First-principles data

* Na2CdPb (F-43m), neutral Cd-on-Pb antisite, 32-atom cell, from the pure elements: PBE formation energy 0.07 eV
* Zr2InC MAX phase (P63/mmc), neutral Zr-on-In antisite, 32-atom cell, from the pure elements: PBEsol formation energy 1.40 eV
* Ti2Ni2AlSb (R3m), neutral Ni-on-Ti antisite (site 2 of 2), 24-atom cell, from the pure elements: PBEsol formation energy 2.56 eV
* RhRu11 (Amm2), neutral Ru monovacancy (V_Ru) (site 8 of 8), Ru-rich limit, 36-atom supercell: r2SCAN+D3(BJ)-ATM (remark: doubtful: it includes the strain energy of another functional's geometry) formation energy 3.14 eV
* Mo3ReS7Te (P3m1), neutral S vacancy (site 6 of 7), 36-atom cell, from the pure elements: PET-MAD-S 1.6 (machine-learned potential) (remark: doubtful: it includes the strain energy of another functional's geometry) formation energy 2.67 eV
* HfMg (R-3m), neutral Mg monovacancy (V_Mg), Hf-rich limit, 32-atom supercell: PET-MAD-S 1.6 (machine-learned potential) formation energy 1.84 eV
* GaAl5P6 (Cm), neutral Al vacancy (site 3 of 5), 36-atom cell, from the pure elements: LDA (remark: doubtful: it includes the strain energy of another functional's geometry) formation energy 5.42 eV
* cubic Laves phase Ni2Zr, neutral Ni antisite on the Zr site (Ni_Zr), Ni-rich limit, 24-atom supercell: r2SCAN (remark: doubtful: it includes the strain energy of another functional's geometry) formation energy -1.43 eV